BaCu8As4 (No. 87) / r2SCAN meta-GGA / maximum ρλ over the transport axes: 41.3 ×10⁻¹⁶ Ω m²
Sr2MgGa4Al3 (No. 115) / r2SCAN meta-GGA / maximum ρλ over the transport axes: 77.6 ×10⁻¹⁶ Ω m²
MoCoNi (No. 44) / r2SCAN meta-GGA / maximum ρλ over the transport axes: 16.5 ×10⁻¹⁶ Ω m²
SrAu11Ga (C2/m) / r2SCAN meta-GGA / maximum ρλ over the transport axes: 22.1 ×10⁻¹⁶ Ω m²
BaSrAg3 (No. 63) / r2SCAN meta-GGA / maximum ρλ over the transport axes: 30.2 ×10⁻¹⁶ Ω m²
Ti2VFe3 (No. 123) / r2SCAN meta-GGA / maximum ρλ over the transport axes: 9.84 ×10⁻¹⁶ Ω m² / spin polarisation of the current: 47 %
YMn6Co6 (Immm) / r2SCAN meta-GGA / maximum ρλ over the transport axes: 20.9 ×10⁻¹⁶ Ω m² / spin polarisation of the current: 52 %
Y8P3NSe3 (No. 166) / r2SCAN meta-GGA / maximum ρλ over the transport axes: 38.0 ×10⁻¹⁶ Ω m²